Computed values

hydroxylated monoclinic ZrO2(001) surface bearing 7.5 bridging OH per nm², reaction O-H* + O-Ta(NMe2)4* → (O)2Ta(NMe2)3* + HNMe2 (later ligand exchange; following O-H* + Ta(NMe2)5 → O-Ta(NMe2)4* + HNMe2; the grafted Ta is bonded to two O of the surface), 1.07 nm² cell / HSE06-D3(BJ)//r2SCAN+rVV10 (remark: not checked against measurements) / reaction energy at the most stable site found, to the separated products 0.65 eV / reaction energy to the adsorbed products, before desorption -0.45 eV
reaction CH3OH* → CH3* + OH* on Rh(111) precovered with 2.5 Me-amd per nm², 1.57 nm² cell, Me-amd: N,N'-dimethylacetamidinate / rev-vdW-DF2 (remark: not checked against measurements) / reaction energy E_rxn, non-interacting separate adsorbates -0.10 eV
reaction TaCp(CO)3* → TaCp(CO)2* + CO* on N-terminated ε-TaN(10-11) / r2SCAN+rVV10//rev-vdW-DF2 (remark: this method puts whole depositions too far uphill; a pose with a barely broken bond is lower) / reaction energy E_rxn, non-interacting separate adsorbates -0.30 eV
the reaction HCOOH* → CHOH* + O* on Ir(211) precovered with 1.6 (MeCp) per nm², 1.82 nm² cell / r2SCAN+rVV10//rev-vdW-DF2 (remark: not checked against measurements) / reaction energy E_rxn, non-interacting separate adsorbates -0.72 eV
low-k organosilicate glass (SiCOH) with a 1:3 CH3:Si ratio (Si30C10O55H30 supercell), reaction Si-CH3 + H2S → Si-SH + CH4 of one molecule with one Si-CH3 bond, lowest found in a search over such bonds / r2SCAN+rVV10 (remark: this method missed its lab check on reaction energies; the glass is a bond-switching model) / energy of reaction (referenced to the free gas and pristine glass, with the byproduct desorbed to the gas phase, negative when favorable) -0.68 eV
rutile-structured SnO2 (110) surface without adsorbates, etch step *OH + *OH → *O + H2O(g) (H2O forming from OH and a neighbouring OH; once the site has reacted with 2 HCl), 1.29 nm² cell / r2SCAN+rVV10 (remark: not checked against measurements; sensitive to the slab's thickness; the initial surface may have a lower form) / ΔE_rxn (to separated products) 3.67 eV / reaction energy to the adsorbed products, before desorption 1.65 eV
(0001) surface of fluorinated α-Al2O3, 15.3 F atoms/nm², ligand transfer F* + Al(C2H5)3 → C2H5* + AlF(C2H5)2, which hands C2H5 to a top Al atom (originally bonded to 3 O and 3 F), 1.37 nm² cell / ωB97M-V//r2SCAN+rVV10 (remark: not checked against measurements; a surface atom is also pulled from its site; the product has a lower form) / ΔE_rxn (separated reactants → separated products) 2.03 eV / desorption energy of the product molecule 1.89 eV
surface reaction AlH3Cl(ads) + NiCl(ads) → AlH2Cl(ads) + NiHCl(ads) on Al-terminated NiAl(100) / r2SCAN+rVV10//rev-vdW-DF2 (remark: this method puts whole depositions too far uphill) / reaction energy E_rxn, non-interacting separate adsorbates -0.25 eV